Computed values

We ran HSE06 on the (101) surface of Fe2CoB2 (P4/mbm) (3.8 Å film) and found that its DOS within ~0.2 eV of EF is 0.209 states/eV per atom, its DOS spin polarization near EF is 28.98 % and its maximum atom-resolved spin moment is 3.010 μ_B.
We ran r2SCAN on a (311)-oriented surface of cubic AlPt₃ (Pm3̄m) (slab thickness = 3.5 Å) (remark: doubtful) and found that its DOS within ~0.2 eV of EF is 0.898 states/eV per atom.
When a (001)-oriented surface of orthorhombic HfIn₆Ti₅ (Immm) (slab thickness = 19.0 Å) is calculated with PBEsol, the DOS within ~0.2 eV of EF is 0.948 states/eV per atom.
When a (010)-oriented surface of orthorhombic O₄WY (Cmmm) (slab thickness = 13.8 Å) is calculated with r2SCAN, the DOS within ~0.2 eV of EF is 0.477 states/eV per atom.
When the (110) surface of Ba2As (Fm-3m) (16.4 Å film) is calculated with PBEsol, the DOS within ~0.2 eV of EF is 0.882 states/eV per atom.
When a (110)-oriented surface of tetragonal Ru₃Sc₄Si (P4/mmm) (slab thickness = 6.9 Å) is calculated with optB88-vdW, the DOS within ~0.2 eV of EF is 0.829 states/eV per atom.
We ran r2SCAN on orthorhombic Ni₅V (Cmmm) and found that its DOS within ~0.2 eV of EF is 1.073 states/eV per atom.
When a (100)-oriented surface of tetragonal CaIrSn (P4/nmm) (slab thickness = 6.6 Å) is calculated with PBEsol (remark: doubtful), the DOS within ~0.2 eV of EF is 0.522 states/eV per atom.
We ran vdW-DF3-opt1 on a (100)-oriented surface of tetragonal BCCoZr (P4/nmm) (slab thickness = 10.1 Å) and found that its DOS within ~0.2 eV of EF is 0.500 states/eV per atom.
When a (010)-oriented surface of monoclinic GeLa₆S₂Te₃ (C2/m) (slab thickness = 6.4 Å) is calculated with r2SCAN, the DOS within ~0.2 eV of EF is 0.460 states/eV per atom.
We ran HSE06 on a (001)-oriented surface of tetragonal Au₂Y (I4/mmm) (slab thickness = 17.9 Å) and found that its DOS within ~0.2 eV of EF is 0.438 states/eV per atom.
When a (100)-oriented surface of tetragonal MgNiTi (P4/nmm) (slab thickness = 6.0 Å) is calculated with TM, the DOS within ~0.2 eV of EF is 0.725 states/eV per atom.
We ran r2SCAN on a (100)-oriented surface of tetragonal LaMg₂Pt₂ (I4/mmm) (slab thickness = 10.2 Å) (remark: doubtful) and found that its DOS within ~0.2 eV of EF is 0.356 states/eV per atom.
We ran r²SCAN+D3(BJ) on tetragonal As₂PdZr (P4/nmm) and found that its DOS within ~0.2 eV of EF is 0.555 states/eV per atom.
We ran r²SCAN+rVV10 on the (100) surface of InNiO3 (Pnma) (10.6 Å film) and found that its DOS within ~0.2 eV of EF is 0.162 states/eV per atom, its DOS spin polarization near EF is 98.52 % and its maximum atom-resolved spin moment is 0.980 μ_B.
When the (10-10) surface of MgScGa (P-62m) (12.0 Å film) is calculated with r²SCAN+D3(BJ)-ATM, the DOS within ~0.2 eV of EF is 0.624 states/eV per atom.
When a (112̄0)-oriented surface of rhombohedral CTaTiZn (R3m) (slab thickness = 4.6 Å) is calculated with GAM, the DOS within ~0.2 eV of EF is 0.834 states/eV per atom.
We ran TASK on a (100)-oriented surface of tetragonal Pd₂YZn₄ (P4₂/mnm) (slab thickness = 11.0 Å) and found that its DOS within ~0.2 eV of EF is 0.405 states/eV per atom.
We ran PBEsol on the (11-20) surface of Cr2AlC (R3m) (4.2 Å film) and found that its DOS within ~0.2 eV of EF is 0.685 states/eV per atom, its DOS spin polarization near EF is 11.98 % and its maximum atom-resolved spin moment is 1.330 μ_B.
When a (010) film of Ca2AlSi (about 11 Å thick (on the ordered crystal's own axes), with Zr for the outermost Ca) is calculated with HSE06, the DOS within ~0.2 eV of EF is 0.656 states/eV per atom.
When the (110) surface of Ru4FeGa5 (P4/mmm) (6.3 Å film) is calculated with HSE06, the DOS within ~0.2 eV of EF is 0.358 states/eV per atom, the DOS spin polarization near EF is -24.97 % and the maximum atom-resolved spin moment is 3.157 μ_B.
We ran r²SCAN+rVV10 on a (010)-oriented surface of orthorhombic CrRh₅ (Cmmm) (slab thickness = 5.6 Å) and found that its DOS within ~0.2 eV of EF is 1.232 states/eV per atom, its DOS spin polarization near EF is 24.72 % and its maximum atom-resolved spin moment is 2.434 μ_B.
We ran r2SCAN on a (101̄0)-oriented surface of hexagonal Co₃Ta (P6₃/mmc) (slab thickness = 8.8 Å) and found that its DOS within ~0.2 eV of EF is 0.770 states/eV per atom, its DOS spin polarization near EF is -54.08 % and its maximum atom-resolved spin moment is 1.753 μ_B.
We ran LDA on a sheet of monoclinic Se₁₀Sn₃Ti₂ (C2/m) (2-layer slab) (remark: doubtful: the cells may differ in a second way, such as a distortion that only some of them made, so their differences needn't come from the stated change) and found that its DOS within ~0.2 eV of EF is 0.279 states/eV per atom.